Simulation summary

With r²SCAN ΔSCF on r²SCAN+rVV10 geometries, we obtain for a C atom (in a molecule with no bond to the surface; bonded to 3 H and O) of intact adsorbed Hf(MeCp)2Me(OMe) on amorphous SiO2 with 4.1 Si-CH3 per nm² (coverage 0.69 per nm²) (remark: not checked against measurements; one small patch, and a learned potential made the glass) a core-level C 1s binding-energy shift (relative to C bonded to 3 H and O in gaseous Hf(MeCp)2Me(OMe)) of -0.83 eV, an initial-state part of the C 1s shift (relative to C bonded to 3 H and O in gaseous Hf(MeCp)2Me(OMe)) of -0.23 eV and a final-state (screening) part of the C 1s shift (relative to C bonded to 3 H and O in gaseous Hf(MeCp)2Me(OMe)) of -0.60 eV.